Calculated properties

ScGeTaO6 [P42nm] / r2SCAN shifted to the HSE06 gap / refractive index n (λ → ∞): 2.06 / optical dielectric constant: 4.24 / refractive index at a wavelength of 589 nm: 2.10 / long-wavelength refractive-index anisotropy: 0.100 / Δn(589 nm): 0.104 / Abbe number: 35
Ra3SrS4 [Cmmm, no. 65] / r2SCAN+rVV10 shifted to the HSE06 gap / refractive index n (λ → ∞): 2.08 / optical dielectric constant: 4.34 / refractive index at a wavelength of 589 nm: 2.17 / long-wavelength refractive-index anisotropy: 0.003 / Δn(589 nm): 0.004 / Abbe number: 16
diaspore (AlO(OH)) [Pnma] / r2SCAN shifted to the HSE06 gap / refractive index n (λ → ∞): 1.67 / optical dielectric constant: 2.78 / refractive index at a wavelength of 589 nm: 1.68 / long-wavelength refractive-index anisotropy: 0.045 / Δn(589 nm): 0.046 / Abbe number: 94; vs measured: refractive index 1.75 (diaspore, at 589 nm), size of the birefringence 0.048 (diaspore, at 589 nm, gamma minus alpha)
CaCO3-IIIb / r2SCAN shifted to the HSE06 gap / refractive index n (λ → ∞): 1.64 / optical dielectric constant: 2.71 / refractive index at a wavelength of 589 nm: 1.66 / long-wavelength refractive-index anisotropy: 0.178 / Δn(589 nm): 0.186 / Abbe number: 66; vs measured: CaCO3 (calcite): refractive index 1.658 (at 589 nm, one index of a birefringent crystal); CaCO3 (calcite, R-3c): electronic permittivity 2.182 (along c, extrapolated from visible refractive index, refractive index dispersion), size of the birefringence 0.172 (optically negative)
SrAg2V4O12 [P4/nbm, no. 125] / r2SCAN shifted to the HSE06 gap / refractive index n (λ → ∞): 2.13 / optical dielectric constant: 4.55 / refractive index at a wavelength of 589 nm: 2.25 / long-wavelength refractive-index anisotropy: 0.077 / Δn(589 nm): 0.099 / Abbe number: 11
K3ReH6 [Fm-3m] / r2SCAN shifted to the HSE06 gap / refractive index n (λ → ∞): 1.77 / optical dielectric constant: 3.14 / refractive index at a wavelength of 589 nm: 1.82 / direct absorption edge (α = 1 μm⁻¹): 3.40 eV / theoretical absorption onset relative to the band gap: 1.88 eV / direct absorption edge (α = 10 μm⁻¹): 4.45 eV
C17H17N3O4 [P1, no. 1] / r2SCAN+rVV10 shifted to the HSE06 gap / refractive index n (λ → ∞): 1.81 / optical dielectric constant: 3.28 / refractive index at a wavelength of 589 nm: 1.87 / long-wavelength refractive-index anisotropy: 0.465 / Δn(589 nm): 0.538 / Abbe number: 18
Cs2CoPt2Se4 [Fmmm] / r2SCAN+rVV10 shifted to the HSE06 gap / refractive index n (λ → ∞): 2.57 / optical dielectric constant: 6.58 / refractive index at a wavelength of 589 nm: 2.95 / long-wavelength refractive-index anisotropy: 0.191 / Δn(589 nm): 0.242 / direct absorption edge (α = 1 μm⁻¹): 2.01 eV